DFT results

## tetragonal AgHfTe (space group #129)
r²SCAN results
remark: the magnetic order is undecided
net spin moment: 0.12 μ_B/atom

## monoclinic La3ScO6 (space group #14)
HSE06 results
net spin moment: 0.00 μ_B/atom